DFT results

Compound & Symmetry & Method & Result \\
\hline
BaTe$_3$O$_7$ & P2$_1$/c, #14 & r2SCAN & 5p-projected electron count per Ba site in the occupied bands 6.0; band center ε_5p − E$_{VBM}$ of occupied Ba states -10.63 eV; 5s-projected electron count per Te site in the occupied bands 1.4; band center ε_5s − E$_{VBM}$ of occupied Te states -8.16 eV; 5p-projected electron count per Te site in the occupied bands 1.9; band center ε_5p − E$_{VBM}$ of occupied Te states -4.13 eV \\
Y$_2$PtSi & P2$_1$/m, #11 & r2SCAN & 4d-projected electron count per Y site in the occupied bands 2.0; DOS-weighted average of E − E$_F$ over occupied Y 4d states -2.47 eV; 5d-projected electron count per Pt site in the occupied bands 8.9; DOS-weighted average of E − E$_F$ over occupied Pt 5d states -3.72 eV; 3p-projected electron count per Si site in the occupied bands 3.3; DOS-weighted average of E − E$_F$ over occupied Si 3p states -2.38 eV \\
IrCuIn4 & I4/mcm & r2SCAN & 5d-projected electron count per Ir site in the occupied bands 8.2; DOS-weighted average of E − E$_F$ over occupied Ir 5d states -2.71 eV; 3d-projected electron count per Cu site in the occupied bands 9.7; DOS-weighted average of E − E$_F$ over occupied Cu 3d states -3.14 eV; 5s-projected electron count per In site in the occupied bands 1.1; DOS-weighted average of E − E$_F$ over occupied In 5s states -5.65 eV \\
Sr$_6$N$_3$H$_2$I & P$\bar{3}$m1, #164 & r2SCAN & 2p-projected electron count per N site in the occupied bands 4.8; band center ε_2p − E$_{VBM}$ of occupied N states -0.30 eV; 1s-projected electron count per H site in the occupied bands 1.6; band center ε_1s − E$_{VBM}$ of occupied H states -2.99 eV; 5p-projected electron count per I site in the occupied bands 5.7; band center ε_5p − E$_{VBM}$ of occupied I states -3.14 eV \\